When a (100) slab of TiSi (titanium monosilicide) (space group Cmmm, orthorhombic) (3.6 Å slab) is calculated with LDA (remark: doubtful: it includes the strain energy of another functional's geometry), the surface energy is 2.0 J/m2.

When a (110) slab of PdFe3 (space group Fm-3m, cubic) (4.1 Å slab) is calculated with PBE, the work function is 4.4 eV.

We ran r2SCAN on Ge(P) (next to 2 B) in GaB2P3 (space group I-4m2, tetragonal) (1 out of 15) (remark: doubtful: it includes the strain energy of another functional's geometry) and found that its substitution energy is 1.3 eV.

When Hg3Zn3Te4Se2 (space group Cm, monoclinic) is calculated with PET-MAD-S 1.6 (machine-learned potential), the shear modulus (Hill average) is 17.42 GPa, the Young's modulus (Hill average) is 46.29 GPa, the highest zone-centre vibration of the computed cell is 197.7 cm⁻¹ and the energy of mixing from HgZnSe2 and HgZnTe2 in the P3m1 structure is 6.191 meV/atom.

We ran PBEsol on YSc4N5 (space group R-3m, rhombohedral) and found that its lattice constant a is 3.218 Å and its lattice constant c is 39.42 Å.

When a (100) slab of ordered Mg0.75Zn0.25O (space group I4/mmm, tetragonal) (4.3 Å slab) is calculated with rigid-ion Morse (force field), the surface energy is 1.1 J/m2.

When TlInAl2Br8 (space group P-1) is calculated with rev-vdW-DF2 (remark: doubtful), the electron effective mass is 0.77 m_e.

When a (11-20) slab of PbCdTe2 (space group R-3m, rhombohedral) (8.8 Å slab) is calculated with PBEsol, the calculated smallest direct gap is 0.996 eV.

We ran PBEsol on the (11-20) surface of MnZnO2 (space group P-6m2) (5.3 Å film) (remark: not the ground state) and found that its work function is 3.6 eV.

We ran PW91 on the (101) surface of CuO (space group P42/mmc) (12.8 Å film) (remark: doubtful: it includes the strain energy of another functional's geometry) and found that its surface energy is 0.8 J/m2.

We ran PET-MAD-S 1.6 (machine-learned potential) on GaAlP2 (space group R3m) and found that its formation energy is -0.6 eV/atom.

We ran PBEsol+D3(BJ) on a (100) slab of γ′-Cu3Al (4.2 Å slab) and found that its density of states within about 0.2 eV of the Fermi level is 0.374 states/eV per atom.

We ran PBE+D4 on a (0001) slab of 4H-silver (7.0 Å slab) (remark: doubtful: it includes the strain energy of another functional's geometry) and found that its surface energy is 1.3 J/m2. Experimentally, Ag (Fm-3m) has a mean surface energy of 1.14 J/m² (crystal-vapor).

When a (0001) slab of rhombohedral antimony (11.0 Å slab) is calculated with PW91, the density of states within about 0.2 eV of the Fermi level is 0.066 states/eV per atom.

We ran PET-OMat-S (machine-learned potential) on ZrTaN2 (space group P-3m1) and found that its formation energy is -1.2 eV/atom.

When a (10-10) film of BN (about 9 Å thick, with In for the outermost B) is calculated with BLYP, the ionization potential is 4.1 eV.